DFT results

[r2SCAN+rVV10] In2O3 glass, reaction In-O + HF → In-F + H-O of one molecule with one In-O bond, at one 2.14 Å bond picked as typical, with the attacked In bonded to 6 O, and the leaving O to 3 In at angles of 100° and 118° to the bond, before the molecule comes (remark: a learned potential made the glass): Bader charge of the attacked In = 1.94 e, Bader charge of the leaving O = -1.28 e